Simulation summary

compound	space group	system	method	remark	result
bare (0001) face of ruthenium	-	inhibitor layer of 1,3-diisopropylimidazol-2-ylidene (bound by IiPr → C9H15N2* + ½ H2), 1.57 nm² cell	RPBE//r²SCAN+rVV10	r2SCAN+rVV10 missed its lab check on layers' densities and losses	saturation density of molecules, until sites are exhausted or further molecules bind over 2.0 eV more weakly than the first 1.3 molecules per nm²
cubic Y2O3	Ia-3	interstitial Zn	HSE06	-	minimum Zn–O interatomic distance in charge state +2 1.91 Å; minimum Zn–O interatomic distance in charge state 0 2.14 Å; minimum Zn–O interatomic distance in charge state -1 1.98 Å
gas-phase dissociation Sb(NMe2)3⁺ → Sb(NMe2)2⁺ + NMe2	-	-	ωB97M-V//ωB97X-D3(BJ)	not checked against measurements	energy change on dissociation at 0 K 1.28 eV
AlH2I adsorbate on γ-phase TiAl(110) with Al termination	-	-	RPBE//rev-vdW-DF2	the same calculation in rev-vdW-DF2 missed its lab check on binding energies; a bond is so stretched that an adsorbate may be little more than its pieces	ΔG of adsorption at 200 °C and a pressure of 10 Pa, harmonic adsorbate model -0.30 eV; ΔG of adsorption at 300 °C and a pressure of 10 Pa, harmonic adsorbate model -0.03 eV; ΔG of adsorption at 400 °C and a pressure of 10 Pa, harmonic adsorbate model 0.24 eV
the gas-phase reaction CH3CH2CH2N(CH3)CH3 → HN(CH3)2 + CH3CHCH2	-	-	optB88-vdW//PBE0-D3(BJ)	the same calculation in ωB97M-V missed its lab check on main-group barriers	activation enthalpy at 298 K (one step) 262.4 kJ mol⁻¹
gaseous Co(EtCp)2	-	name: bis(ethylcyclopentadienyl)cobalt	r²SCAN-D4//ωB97X-D3(BJ)	not checked against measurements	vertical first electron affinity 0.16 eV; AEA 0.49 eV; anion VDE 1.06 eV
isolated slab of 6 cation layers cleaved from bulk brookite TiO2 parallel to (100)	-	indexed on a 9.2 × 5.4 × 5.1 Å cell, in-plane lattice relaxed, with areas as cut, bare	PBEsol on r²SCAN+rVV10 geometries	not checked against measurements	specific surface energy (mean of both faces) 0.9 J/m2; magnitude of the vacuum-level step across the film 0.00 eV
reaction SiF* → F* + Si* on Mo/Si-terminated tetragonal MoSi2(110)	-	-	optB88-vdW//rev-vdW-DF2	the same calculation in rev-vdW-DF2 missed its lab check	intrinsic activation energy of the surface step, from the adsorbed reactant 0.69 eV
amorphous 1:4:1 indium-gallium-zinc oxide	-	O atom (bonded to 1 In and 2 Ga; 2.62 Å from the defect) at an O vacancy (charge +2; the missing O was bonded to 1 In and 2 Ga; nearest metals Ga at 2.1 Å, Ga at 2.3 Å, Ga at 2.5 Å, In at 2.9 Å and Ga at 2.9 Å)	HSE06 on r²SCAN geometries	such values missed their lab check; a learned potential made the glass	electric quadrupole coupling constant C_Q of the O-17 nucleus 5.16 MHz
β-Si3N4(0001) with 6.0 NH2 and 6.0 NH per nm²	-	N atom (in Cl2H3HfN2; bonded to H, N and Hf) of the adsorbed product of the step N-HfCl3* + N2H4 → N-HfCl2(NHNH2)* + HCl (earlier: HfCl4 binds at N-H and loses Cl as HCl), coverage 0.67 per nm²	r²SCAN+rVV10	the product may have lower forms	nitrogen–hydrogen bond length 1.01 Å; N–N bond length 1.44 Å; nitrogen–hafnium bond length 2.14 Å; height above the topmost non-hydrogen atom of the adsorbate-free surface 1.8 Å
4H-SiC	P63mc	Se on C's site, 4H polytype, hexagonal (h) C site, charge +2, no free-carrier scattering, 1e20 defects/cm³, averaged over directions	r²SCAN + T-matrix and Boltzmann transport	this method missed its lab check on dopants that give free carriers; the defect's scattering is probably a little low	200 K lattice thermal conductivity 293 W/(m K); 400 K lattice thermal conductivity 131 W/(m K); 600 K lattice thermal conductivity 90.1 W/(m K)
H-terminated Si(001)-(2×1) slab with both in-plane lattice constants changed by −1.5%	-	neutral Sb atom on Si's site, 2.29 nm² cell	r²SCAN+rVV10	a state is metallic, and so sensitive to the k-mesh; its k-points omit Γ, so the gap may be too wide	calculated gap of the thin slab with its surface states (with Sb in the ninth atomic layer) 0.02 eV